Simulation summary

Calculations on LuSeCl [Pmmn] with HSE06 yield a theoretical minimum direct band gap of 3.14 eV.